Simulation summary

Task: estimate the RPBE on r2SCAN+rVV10 geometries result for a shorted capacitor of polar (Pca21) ZrO2 (001) between Ti-ended TiN(111) electrodes (8 cation planes thick, rock-salt TiN strained to fit the film, abrupt single-domain model, polarization counted from cubic fluorite, with 1 O added for each outermost cation at its top interface, polarized away from the top interface) (remark: not checked against measurements; includes any change in the interface's reconstruction).
Answer: ΔE vs. stoichiometric interface (ref. O$_2$, 0 K, no correction) -4.41 eV per O added

Q: What does PBEsol on r2SCAN+rVV10 geometries give for a short-circuited W(110)/HfO$_2$(001)/W(110) capacitor with a polar Pca2_1 film (8 cation planes thick, bcc W strained to fit the film, abrupt single-domain model, polarization counted from cubic fluorite, with 1 O added for each outermost cation at its top interface, polarized toward the top interface) (remark: not checked against measurements; includes any change in the interface's reconstruction)?
A: The ΔE vs. stoichiometric interface (ref. O$_2$, 0 K, no correction) is -3.86 eV per O added.